DFT results

Q: What does r²SCAN give for the (010) surface of Sr2HfTe4 in Pbam (6.6 Å film)?
A: The EA is 3.67 eV.

Task: estimate the r²SCAN+rVV10 result for a neutral W vacancy (VW) in titanium tungsten niobium selenide (TiW2NbSe8) in P-6m2, #187 (periodic cell with 36 atoms).
Answer: mean outward NN displacement Δr around the defect 0.088 Å and maximum host-atom displacement 0.257 Å

Q: What does LDA give for a nanosheet of Ga3In3S2Te4 in Cm, #8 (layer count 3)?
A: The VBM depth below vacuum is 5.22 eV.

Task: estimate the HISS result for a (11-20) slab of ZrCuSn intermetallic in P63mc, #186 (4.4 Å thick film).
Answer: work function φ 4.19 eV

Q: What does HSEsol give for a thin film exposing the (10-10) face of cesium bromide (CsBr) (~13 Å thick, outermost Cs replaced by Tl)?
A: The EA is 1.95 eV.

Q: What does N12 give for InCdZn2Zr8C4 in Imm2, #44 (remark: doubtful: it includes the strain energy of another functional's geometry)?
A: The enthalpy of formation is -0.58 eV/atom.

Task: estimate the r²SCAN result for a (010) slab of K5H3F2 in C2/m, #12 (5.8 Å thick film).
Answer: extent of the slab's atomic coordinates along the surface normal 3.906 Å and shortest interatomic distance 2.587 Å

Task: estimate the r²SCAN result for Na2AgPbCl6 in R3.
Answer: electronic DOS in a window of about ±0.4 eV centered on the Fermi energy 0.271 states/eV per atom